orthorhombic InCu10Sr (Pmmm, #47); r2SCAN; reflectance at 450 nm: 59 %; reflectance at 550 nm: 65 %; reflectance at 633 nm: 70 %; reflectance at 650 nm: 72 %
hexagonal PbPdEr (P-62m, #189); r2SCAN; reflectance at 450 nm: 45 %; reflectance at 550 nm: 49 %; reflectance at 633 nm: 61 %; reflectance at 650 nm: 62 %
monoclinic RuSi (ruthenium monosilicide) (P2_1/c, #14); r2SCAN; reflectance at 450 nm: 50 %; reflectance at 550 nm: 46 %; reflectance at 633 nm: 43 %; reflectance at 650 nm: 42 %
orthorhombic Sn3AgSr (Cmcm, #63); r2SCAN; reflectance at 450 nm: 59 %; reflectance at 550 nm: 56 %; reflectance at 633 nm: 54 %; reflectance at 650 nm: 54 %